Computed values

| Formula | Symmetry | System | Method | Remark | Result |
|---|---|---|---|---|---|
| Sc5CP2 | Pbam | (010) surface, ending in Sc over P | DFT (r2SCAN) | - | tensile surface stress averaged over directions 0.7 N/m |
| bcc Cr | - | isolated Mo solute atom | DFT (r2SCAN) | it replaces Cr | heat of solution from its element 0.49 eV; heat of solution at saturation 0.49 eV; change of volume 3.0 Å³ per solute atom; solute moment 1.1 μB |
| WZnN2 | P6_3/mmc, no. 194 | N-on-Zn antisite defect, in equilibrium with the phases into which the crystal would decompose | r²SCAN with HSE06 band edges | - | formation energy with Fermi level at valence band top (charge -3) 3.96 eV |
| thiospinel Co2CuS4(100) slab | - | outermost layer Cu, subsurface 2 S | DFT (r2SCAN) | - | work function 4.88 eV |